Computed values

formula  system  method  remark  result
methylated amorphous SiO2 (a model of SiOCH), with 2.8 Si-CH3 and 1.4 OH per nm²  reaction OH* + Si(OH)(OtBu)3 → C12H27O4Si* + H2O (Si(OH)(OtBu)3 = tris(tert-butoxy)(hydroxy)silane) at a full inhibitor layer of (dimethylamino)trimethylsilane (bound by SiMe3(NMe2) + H* → SiC3H9* + C2H7N; 0.7 per nm²), 1.45 nm² cell, gas at 10 Pa  transition-state theory on rev-vdW-DF2//r2SCAN+rVV10  not checked against measurements; one patch of a glass that a learned potential made; the slab may have a lower form; with estimated vibrations  activation energy for reaction out of the adsorbed state from the Arrhenius equation at 250 °C 1.71 eV; log k (base 10, k in s⁻¹) for the surface reaction from the adsorbed state at 250 °C -4.3; log10 of the rate constant of the reverse reaction in s⁻¹ at 250 °C 10.9; log10 of the reactive sticking coefficient at 250 °C -16.7
W(110) (clean surface)  reaction [C6H5N]H* + Hf(NMe2)4 → [C6H5N]Hf(NMe2)3* + HNMe2 (Hf(NMe2)4 = tetrakis(dimethylamido)hafnium) at a full inhibitor layer of aniline (bound by aniline → C6H6N* + ½ H2; 2.7 per nm²), less one molecule per cell,, supercell area 1.48 nm², p_gas = 10 Pa  transition-state theory on rev-vdW-DF2//r2SCAN+rVV10  not checked against measurements; its electronic state is in doubt; with estimated vibrations  log10 of the net turnover frequency in s⁻¹ at 150 °C, neglecting competing reactions -1.7; log10 of the net turnover frequency in s⁻¹ at 250 °C, neglecting competing reactions -2.6; log10 of the net turnover frequency in s⁻¹ at 350 °C, neglecting competing reactions -3.3